When c-CH$_{2}$CH$_{2}$CH$_{2}$CH$_{2}$CH$_{2}$CH$_{2}$ on Ti$_{5}$Si$_{3}$(0001) with mixed Si/Ti termination is calculated with rev-vdW-DF2 (remark: this method missed its lab check; the program warned about an electronic state), the adsorption energy E$_{ads}$ (negative = bound) is -0.70 eV and the formation energy relative to CH$_{4}$(g) and H$_{2}$(g) is 3.11 eV.
When the band of the C-O stretch of O bonded to C and Ru (2 modes per cell) at the reacting site after the step W(CO)5* → W(CO)4* + CO* (earlier: W(CO)6 dissociates at its bond to CO) on clean Ru(0001) surface (1.0 nm² cell) is calculated with DFT-PBEsol (remark: the product may have lower forms), the mean length of the bonds involved in the stretch is 1.238 angstrom.
We ran RPBE//rev-vdW-DF2 on *PF$_{2}$ → *PF + *F on the Co/Si-terminated CoSi$_{2}$(110) facet and found that its reaction barrier measured from the adsorbed reactant is 0.69 eV.
We ran PBE0-D3(BJ) on r²SCAN+rVV10 geometries on the reaction Si-C + CH3OH → Si-OCH3 + H-C of one molecule with one Si-C bond in a-SiBCN (8 at.% H, Si$_{28}$B$_{24}$N$_{54}$C$_{8}$H$_{10}$ supercell) (at the bond with the lowest transition state found) (remark: barely checked against measurements; the glass is a bond-switching model; this glass's gap and easiest reactions may be those of defects; probably about 0.2 eV too low, to judge by coupled cluster on molecules; the molecule may have easier ways to react; the attacked bond doesn't fully break) and found that its activation energy relative to the molecule's lowest-energy state next to the bond is 0.81 eV.
We ran DFT-r2SCAN on a Zn atom (bonded to 4 O; 3.80 Å from the defect) at interstitial H (charge +1; as a hydroxyl; nearest metals Zn at 2.4 Å, Ga at 2.4 Å, In at 2.4 Å, In at 2.5 Å and Zn at 2.6 Å) in amorphous indium gallium zinc oxide with an atomic ratio of In:Ga:Zn = 5:1:3 (remark: such values missed their lab check; a learned potential made the glass) and found that its ⁶⁷Zn NMR quadrupolar coupling parameter C_Q is -37.2 MHz and its quadrupole asymmetry parameter η is 0.39.
When a defect pair of a Nb dopant on a Hf site and a Zr dopant on a Hf site in monoclinic HfO$_{2}$ in P2$_{1}$/c, No. 14 (charge 0, spin 1/2, about C1 symmetry, nucleus: Zr with 7 O at 2.04 to 2.27 Å, part of the defect, 3.92 Å from the atom with the most spin) is calculated with PBEsol on HSE06 geometries, the local spin population from Voronoi analysis is 0.025 electrons.
When the band of the antisymmetric Al-O stretch of OH bonded to three Al (7 modes per cell) on chlorinated α-Al2O3(0001), with 5.1 terminal Cl and 5.1 bridging OH per nm² (1.4 nm² cell) is calculated with rev-vdW-DF2 (remark: not checked against measurements), the out-of-plane IR intensity per cell is 53 km/mol.
When the aqueous oxidation of the Si-H bond of SiH(SiH3)F-H (a cluster model of silicon) by H2O2 (3 further explicit waters, etchant at 1 mol/L, multistep oxidation) is calculated with DLPNO-CCSD(T)/CBS//B3LYP-D4 plus ωB97M-V/SMD solvation (remark: this method missed its lab check), the effective activation Gibbs energy at 25 °C (maximum rise above the lowest preceding minimum, reactants included) is 110.6 kJ mol⁻¹ and the log10 of the Eyring rate constant per bond (s⁻¹) at 25 °C and 1 M etchant is -6.6.
We ran RPBE-D3(0) on r²SCAN+rVV10 geometries on one S atom on free-standing monolayer h-BN with a four-atom hole (one N and its three neighbours) whose 6 rim atoms are replaced by O (remark: r2SCAN+rVV10 missed the one such barrier measured; a lower path may be missing; the atom probably desorbs more easily than it passes; partly strain, at r2SCAN+rVV10's lattice constant) and found that its through-sheet diffusion barrier measured from the landing position is 1.30 eV.
We ran RPBE on N diffusion along the coincidence interface of Ru(0001) with O-terminated α-quartz SiO2(0001) (matched at 13:4 surface cells, rotated by 13.9°, SiO2 strained by -0.9% and -0.9%) (remark: the same calculation in r2SCAN missed its lab check; an idealized interface; some host atoms leave their sites in the lowest form) and found that its segregation energy relative to the most stable site in bulk Ru (negative = favourable) is -1.83 eV.
We ran HSE06 ΔSCF on r²SCAN+rVV10 geometries on an N atom (in C4H12NO3Si; bonded to 2 C and Si; accepting an H bond from O) of the adsorbed product of the step O-SiMe2(NMe2)* + O3 → O-SiMe(NMe2)(OOOMe)* (earlier: SiMe2(NMe2)2 binds at O-H and loses NMe2 as HNMe2) on (101) surface of α-cristobalite SiO$_{2}$ with a single-silanol density of 4.9 nm⁻² (coverage 0.61 per nm²) (remark: its lab check passed, but had no case like this; the product may have lower forms) and found that its N 1s core ionization energy (relative to the vacuum level of the surface with no adsorbate, calibrated using one experimental peak) is 404.56 eV.
We ran DFT-PBEsol on Bi_3 on ML 1T-SnS$_{2}$ (unreacted with the surface) (remark: the same calculation in r2SCAN+rVV10 missed its lab check) and found that its energy of the heaped or upright form relative to the flat-lying form is 0.96 eV.
We ran DFT-r2SCAN on a Ga atom (bonded to 6 O at 1.93 to 2.15 Å) in amorphous In-Ga oxide (In:Ga = 3:1) (defect-free, quenched sample 5) (remark: such values missed their lab check; a learned potential made the glass) and found that its ⁷¹Ga quadrupole coupling C_Q (eQV_zz/h) is 9.8 MHz and its quadrupole asymmetry parameter η is 0.34.
When a gain peak (mostly the symmetric C-H stretch of CH3 bonded to N) in the infrared difference spectrum (after less before, reacting groups only, field normal to the surface, 20 cm-1 line width) of the step Hf(NMe2)4 → Hf(NMe2)3* + NMe2* on clean Ge(100)-p(2×2) with buckled dimers (1.3 nm² cell) is calculated with r²SCAN+rVV10 (remark: the product may have lower forms), the ν̃_harm is 2951 1/cm.
When a Co dopant on a Ti site in antiferrodistortive SrTiO$_{3}$ (net spin 1 μB at charge 0 and 2 μB at charge -1, in a metastable form at charge -1) is calculated with DD-r²SCAN + one-dimensional multiphonon theory with HSE06 coupling (remark: the spin is unsure; a lower electronic state was found; depends on the cell's size; may include a distortion of the host itself; other routes probably dominate; such values missed their lab check badly, and real capture can be far faster), the hole capture cross-section σ$_{p}$ at 300 K via direct multiphonon emission, defect charge q = -1 before capture is 3.2e-15 cm².
When a bilayer of GaSe-type Ga2SSe (Se-Ga-Ga-S from the bottom) on GaSe in AbbA BaaB stacking (sites lettered from the bottom, anions in capitals, strained to a common lattice) is calculated with DFT (LDA) (remark: not checked against measurements), the interlayer separation measured between the facing planes of atoms is 3.153 angstrom, the dipole potential step (upper vacuum relative to lower vacuum) is -223.5 mV, the wavenumber of the rigid-layer shear mode is 13.6 1/cm and the interlayer breathing frequency ω$_{LB}$ in the rigid-layer model is 26.7 1/cm.
We ran DFT-HSE06 on an Ir dopant on a Ga site in zinc-blende GaP (in its lowest form at each charge) (remark: not checked against measurements) and found that its relaxation volume at charge +1, Fermi level at the top of the valence band is -2.9 Å^3, its relaxation volume at charge +1, Fermi level at the bottom of the conduction band is -6.1 Å^3, its lower bound over defect orientations of the formation energy change per unit tensile biaxial strain in the (001) plane, charge +1, Fermi level at VBM is -19 meV/%, its maximum dE_f/dε over defect orientations for biaxial tensile strain in the (001) plane, q = +1, E$_{F}$ at the VBM is 37 meV/%, its minimum ∂E$_{form}$/∂ε over orientations, uniaxial tension along [110] with lateral relaxation, charge state +1, Fermi level at E$_{v}$ is -42 meV/% and its max. dE_f/dε over orientations (uniaxial stress ∥ [110], tensile ε > 0, q = +1, E$_{F}$ = E$_{VBM}$) is 23 meV/%.
We ran LAK with a full core hole on r²SCAN geometries on an O atom (neighbours Ga at 1.92 Å (which has 4 O), Zn at 1.96 Å (4 O), Zn at 2.03 Å (3 O), Zn at 2.15 Å (5 O); 2.89 Å from the defect) at an O vacancy (charge 0; the missing O was bonded to 1 Ga and 2 Zn; nearest metals Ga at 1.5 Å, Zn at 1.7 Å, Zn at 2.2 Å, Zn at 3.1 Å and Zn at 3.2 Å) in amorphous indium gallium zinc oxide with an atomic ratio of In:Ga:Zn = 1:1:4 (1 eV broadening, energy scale calibrated to ZnO's measured peak) (remark: not checked against measurements; a learned potential made the glass) and found that its cross section at the 1st of 3 maxima in the O K-edge NEXAFS spectrum is 1.03 Mb, its maximum cross-section σ$_{max}$ of O K-edge absorption peak 2 of 3 is 0.98 Mb and its maximum cross-section of the 3rd of 3 peaks in the O K-edge absorption spectrum is 0.51 Mb.
When a (110) BaTiO$_{3}$/BaZrO$_{3}$ perovskite SL (1 and 1 cation planes in turn, stress-free, space group P4mm, pseudocubic axes a ≤ b, single domain at 0 K and fixed strain) is calculated with r²SCAN+rVV10 with PBEsol's Born charges and ε∞ (remark: this method missed its lab check; the cell is polar, so this may be a frozen ferroelectric's response), the average static dielectric constant is 49.0, the total (electronic + ionic) out-of-plane dielectric constant is 60.4, the ε$_{s}$ along a is 60.4, the b-axis static dielectric constant is 60.4 and the static permittivity parallel to the c axis is 26.2.
When interstitial He diffusion in TaC in Fm-3m, No. 225 (under 1 bar of He, as if the solution stayed dilute and no compound formed) is calculated with r²SCAN + harmonic transition-state theory (remark: not checked against measurements; the barrier differs much at the rougher settings that chose the path), the log10 permeability in atoms/(m·s) at 100 °C is -73.8, the log10 permeability in atoms/(m·s) at 400 °C is -33.7 and the log10 permeability in atoms/(m·s) at 800 °C is -15.1.
We ran DFT-r2SCAN on an extra Rh atom in amorphous sp²-bonded BN (charge +1, mean over cells) (remark: not checked against measurements; the glass is a bond-switching model; the guest binds to a flaw of the glass in some cells; a saddle is unconfirmed) and found that its diffusion barrier for 10 Å of travel starting at the global-minimum site is 2.67 eV.
When Ru diffusion by exchange with a vacancy in HfC in Fm-3m, No. 225 (on Hf's site, paired with a vacancy of Hf, rich limits set by the pure elements or spontaneous vacancies, ignoring other compounds) is calculated with PBEsol on r²SCAN geometries (remark: the same calculation in r2SCAN missed its lab check; a lower path may be missing; diffusion in real samples may be far faster), the Q with thermal equilibrium vacancies (Hf-rich limit) is 11.40 eV and the Q with thermal equilibrium vacancies (C-rich limit) is 10.18 eV.
When the gas-phase silylation VOCl3 + Si2Cl6 → VO(SiCl3)Cl2 + SiCl4 is calculated with PW6B95-D3(BJ)//ωB97X-D3(BJ) (remark: not checked against measurements), the enthalpic barrier at 298 K from infinitely separated reactants along the singlet reaction path is 193.5 kJ mol⁻¹.
When HI adsorbed on Si-terminated tetragonal WSi2(112) precovered with 6.4 I per nm² (1.24 nm² cell) is calculated with r²SCAN+rVV10//rev-vdW-DF2 (remark: the same calculation in rev-vdW-DF2 missed its lab check on clean surfaces; the surface itself rearranges), the adsorption energy E$_{ads}$ (negative = bound) is -0.31 eV.